crystal	space group	system	method	remark	result
wurtzite gallium nitride	-	Pd_i diffusion, charge state 0	RPA+ on HSE06's orbitals	this method missed its lab check	migration energy within the (0 0 1) plane 0.61 eV
zinc blende boron nitride	-	Mg_i diffusion, charge state +2	CCSD(T) embedded in RPA+	this method missed its lab check	migration energy barrier for 3D percolation 1.46 eV
rutile titanium dioxide	P42/mnm	Co_i diffusion, charge state +3	r²SCAN	1 of the search's elastic bands or relaxations gave no result, which could hide a lower path; The test that the top is a first-order saddle didn't settle; At the highest saddle the closed shell isn't the lowest electronic state; If the spin changes on the way, to 2 unpaired electrons, the barrier in r2SCAN could be as low as 1.09 eV; If the spin changes on the way, to 2 unpaired electrons, the barrier in HSE06 could be as low as 0.88 eV; If the spin changes on the way, to 4 unpaired electrons, the barrier in r2SCAN in the smaller cell could be as low as 1.37 eV	migration energy barrier along the [0 0 1] direction 2.44 eV; upper limit of the migration energy for three-dimensional diffusion 2.74 eV
GeO2	-	He migration by the interstitial mechanism, α-quartz, charge 0	RPA+ on r2SCAN's orbitals	this method missed its lab check	diffusion barrier along [0 0 1] 0.16 eV
zinc blende gallium phosphide	-	Ru_i diffusion, charge state +2	RPA+ on HSE06's orbitals	At the highest saddle the closed shell isn't the lowest electronic state; If the spin changes on the way, to 2 unpaired electrons, the barrier in r2SCAN in the smaller cell could be as low as 1.57 eV	migration energy barrier for 3D percolation 1.88 eV
wurtzite aluminum nitride	-	vacancy-mediated nitrogen self-diffusion, charge state +3	RPA+ on r2SCAN's orbitals	not checked against measurements	single-hop diffusion barrier at the second-shortest hop distance of 3.11 Å 3.04 eV
monoclinic zirconia	-	vacancy-assisted diffusion of substitutional silicon on zirconium sites, charge state -4	RPA+ on HSE06's orbitals	In earlier runs, with structures that HSE06 relaxed itself, its barrier was 4.60 eV, so r2SCAN's may not suit this or the later methods; this method missed its lab check	migration energy within the (0 1 -1) plane 4.68 eV
θ-alumina	-	Fe_i diffusion, charge state +1, unpaired electrons: 3	CCSD(T) embedded in RPA+	this method missed its lab check	diffusion barrier along [0 1 0] 0.26 eV
hexagonal lanthanum oxide	P-3m1	P_i diffusion, charge state -1	r²SCAN	-	migration barrier within the (0 0 1) plane 1.07 eV; upper limit of the migration energy for three-dimensional diffusion 1.77 eV
zinc blende ZnS	F-43m	Ge_i diffusion, charge state 0	r²SCAN	-	migration energy (Em) for three-dimensional transport 0.71 eV
BAs	-	H migration by the interstitial mechanism, zinc-blende, charge +1	r²SCAN	this method missed its lab check	migration energy barrier for 3D percolation 0.76 eV
Ba2S4Zr	I4/mmm	vacancy-mediated sulfur self-diffusion, ion charge: -2, path: the easiest	r2SCAN+rVV10 on a learned potential's paths	-	migration barrier 0.68 eV
ordered zinc blende In0.5Ga0.5As	-	Pt_i diffusion, charge state +1, unpaired electrons: 1	HSE06	The search reached its limit of time before it had tried every likely hop, so a lower path is likelier than usual	Em (at least along [1 -1 0]) 0.72 eV
diamond-cubic germanium	Fd-3m	Ta_i diffusion, charge state +2, unpaired electrons: 3	HSE06	-	migration energy (Em) for three-dimensional transport 1.42 eV
BiO2Y2	I4/mmm	vacancy-mediated oxygen self-diffusion, path: the easiest	r2SCAN on a learned potential's paths	-	migration barrier 0.92 eV
β-silicon nitride	-	B_i diffusion, charge state -1	RPA+ on HSE06's orbitals	this method missed its lab check	diffusion barrier along [0 0 1] 0.97 eV